| crystal | symmetry | case | method | remark | result |
|---|---|---|---|---|---|
| Ti2RhAu | P4/mmm | - | r2SCAN | - | modulus of the Ti atomic spin moment with SO coupling 0.63 Bohr magnetons |
| C10H8CoN2O6V2 | P-1 | - | r2SCAN+rVV10 | - | hole effective mass along a direction 12° from [110] 18 m0; hole effective mass along a direction 12° from [1−10] 32 m0 |
| SrCa2AlO | P4/mmm | - | r2SCAN | - | electric field gradient V_zz at O -0.29 ×10²¹ V/m²; quadrupole asymmetry parameter for oxygen 0.00; O quadrupolar coupling constant C_Q (absolute value) 0.177 MHz; highest NQR transition frequency for O 0.053 MHz |
| PbZrS3 | Pnma | - | r2SCAN shifted to the HSE06 gap | - | index of refraction for a-polarized light (589 nm) 3.19; index of refraction along b at a wavelength of 589 nm 3.30; refractive index n in the crystallographic c direction at λ = 589 nm 3.11 |
| Ti2Pt2In | P42/mnm | - | r2SCAN | - | ρλ along the worst axis 28.5 ×10⁻¹⁶ Ω m² |
| CsErP2O7 | P21/c | - | r2SCAN | - | conduction-band density-of-states effective mass 0.50 m0; N_c at 300 K 8.9e+18 cm^-3; energy offset of the second conduction band from the first 0.97 eV; hole mass 13 m0; density-of-states mass m_d* for holes 11 m0; 300 K effective density of valence-band states N_V 8.9e+20 cm^-3 |
| KNaCe2Se4 | P2/m | - | r2SCAN+rVV10 | - | Na quadrupolar coupling constant C_Q (absolute value) 0.431 MHz; highest NQR transition frequency for Na 0.223 MHz |
| Zr2Ta3Ga4 | P21/c | - | r2SCAN | - | 11 component of the elastic stiffness tensor in Voigt notation 285 GPa; 12 component of the elastic stiffness tensor in Voigt notation 110 GPa; 13 component of the elastic stiffness tensor in Voigt notation 83.6 GPa; 22 component of the elastic stiffness tensor in Voigt notation 291 GPa; 23 component of the elastic stiffness tensor in Voigt notation 92.8 GPa; 33 component of the elastic stiffness tensor in Voigt notation 303 GPa |
| Cs3PdCl6 | P21/c | - | r2SCAN+rVV10 | - | magnetic moment per atom 0.0 μB per atom |
| K2Ga2Sb2O7 | P-3m1 | - | r2SCAN shifted to the HSE06 gap | - | direct absorption edge (α = 1 μm⁻¹) 4.70 eV; computed absorption onset relative to the band gap 0.27 eV; direct absorption edge (α = 10 μm⁻¹) 4.83 eV; direct absorption coefficient at 589 nm 0.00 per μm; ideal solar cell efficiency for a 0.5 μm thick absorber with direct absorption only 0.0 % |
| Y2Pd5Cu2Zn | P4/mbm | - | r2SCAN | - | L* (CIELAB colour) 82; CIE 1976 a* coordinate 1; CIELAB yellow-blue coordinate b* 5; chroma in the CIE L*a*b* colour space 5 |
| Tl2NpI2Cl4 | I4/mmm | Np-237 Mossbauer data | r2SCAN | - | Np Mössbauer shift δ (w.r.t. NpAl2) -4 mm/s |
| YAu2Al | R-3m | - | r2SCAN | - | intraband plasma frequency 6.36 eV; square root of the mean-square Fermi velocity 8.45 ×10⁵ m/s; λ × ρ_0 10.7 ×10⁻¹⁶ Ω m²; smallest intraband plasma frequency 5.12 eV; largest intraband plasma frequency 6.90 eV; product of resistivity and electron mean free path along the most favourable axis 9.53 ×10⁻¹⁶ Ω m² |
| Cs2SeCl6 (cesium hexachloroselenate) | Fm-3m | - | r2SCAN with spin–orbit coupling | - | spin splitting of the valence band 0.00 meV; valence-band spin-splitting strength α_v 0.00 eV Å; spin splitting of the conduction band 0.00 meV; spin-splitting strength α in the conduction band 0.00 eV Å |
| Cs2LiNbS4 | P-1 | - | r2SCAN+rVV10 | - | mean Bader atomic volume of cesium 38.3 Å3; mean Bader atomic volume of lithium 3.8 Å3; mean Bader atomic volume of niobium 14.4 Å3; mean Bader atomic volume of sulfur 37.1 Å3 |
| Pr3NiGa10 | Pmmm | - | r2SCAN | - | shear modulus 58.1 GPa; elastic modulus 142 GPa; Poisson's ratio ν 0.22; density 7.05 g cm⁻³; bulk modulus B 83.1 GPa; universal anisotropy index A^U 0.08 |
| Ti2W2C3 | C2/m | - | r2SCAN | - | Ti-3d N(E_F) per eV per Ti atom 0.32; W-5d N(E_F) per eV per W atom 0.61; C-2p N(E_F) per eV per C atom 0.098 |
| YCoAl | Pnma | - | r2SCAN | metallic, and in good metals electrons carry most of the heat | Pugh's ratio B/G 1.81; P-wave velocity V_P 5.15 km s⁻¹; transverse speed of sound 2.91 km s⁻¹; average speed of sound 3.23 km s⁻¹; θ_D 368 K; theoretical minimum κ_L 0.89 W/m-K |
| Ca2BiO4 | Pbam | - | r2SCAN | - | ρλ along the worst axis 68.0 ×10⁻¹⁶ Ω m² |
| TiFe4Sn | F-43m | - | r2SCAN | - | electric field gradient V_zz at Ti 0.00 ×10²¹ V/m²; electric field gradient V_zz at Fe -9.98 ×10²¹ V/m²; quadrupole asymmetry parameter for iron 0.00; electric field gradient V_zz at Sn 0.00 ×10²¹ V/m² |
| Sc2HfRu2 | Cmmm | - | r2SCAN | - | λ_dip (reflectance) 460 nm; dip reflectance 41 % |
| MnCoPdAl | F-43m | - | r2SCAN | - | reflectivity (450 nm) 43 %; reflectivity (550 nm) 52 %; reflectivity (633 nm) 51 %; reflectivity (650 nm) 49 % |
| PbCd(BO3)2 | R-3 | - | r2SCAN | - | effective hole mass parallel to the ab plane 1.4 m0; effective hole mass along the crystallographic c axis 2.8 m0 |
| C12H14N2NiO8 | P-1 | - | r2SCAN+rVV10 | - | average volume per atom 9 Å³/atom |
| ordered MnI1.5Cl0.5 | C2/m | - | r2SCAN+U+rVV10 | - | magnetic moment per atom 0.0 μB per atom |
| TaRuGa | P-62m | - | r2SCAN | - | absorptive part of the interband relative permittivity at 0.5 eV 20; absorptive part of the interband relative permittivity at 0.75 eV 13; absorptive part of the interband relative permittivity at 1 eV 16; absorptive part of the interband relative permittivity at 1.25 eV 17; absorptive part of the interband relative permittivity at 1.5 eV 20; absorptive part of the interband relative permittivity at 2 eV 31 |
| Mo3As7 | Im-3m | - | r2SCAN | - | electric field gradient V_zz at Mo -0.83 ×10²¹ V/m²; quadrupole asymmetry parameter for molybdenum 0.00; Mo quadrupolar coupling constant C_Q (absolute value) 0.443 MHz; highest NQR transition frequency for Mo 0.133 MHz |
| VW2Ir9 | P4/mmm | - | r2SCAN | - | intraband plasma frequency 5.13 eV; square root of the mean-square Fermi velocity 5.20 ×10⁵ m/s; λ × ρ_0 10.7 ×10⁻¹⁶ Ω m²; smallest intraband plasma frequency 4.67 eV; largest intraband plasma frequency 5.35 eV; product of resistivity and electron mean free path along the most favourable axis 9.99 ×10⁻¹⁶ Ω m² |
| beta-rhenium dioxide | - | - | r2SCAN | - | m_h* along b 0.71 m0; effective hole mass along the crystallographic c axis 0.85 m0; effective hole mass parallel to a 12 m0 |
| K2Zr(IO3)6 | R-3 | - | r2SCAN | - | electron band mass 2.40 m0 |
| NaMgCrF6 | P-31c | - | r2SCAN with spin–orbit coupling | - | MAE/V 0.059 MJ/m³; MAE 0.041 meV per magnetic atom; spin-only saturation magnetization μ₀M_s 0.31 T |
| C16H18CuO10 | P-1 | - | r2SCAN+rVV10 | - | electric field gradient V_zz at Cu -9.12 ×10²¹ V/m²; quadrupole asymmetry parameter for copper 0.15; Cu quadrupolar coupling constant C_Q (absolute value) 48.5 MHz; highest NQR transition frequency for Cu 24.4 MHz |